lutetium scandium oxide in P63cm, hexagonal
functional: PBE0
ΔEf: -3.68 eV per atom